compound; space group; functional; calculated density [g cm⁻³]; average nearest-neighbor distance ⟨dNN⟩ [angstrom]; unit-cell parameter a [angstrom]; lattice parameter b [angstrom]; length of lattice vector c [angstrom]; lattice parameter β (conventional cell) [degrees]
BaZrSnO5; C2/c; r²SCAN; 5.458; 2.063; 7.324; 9.885; 7.806; 113.1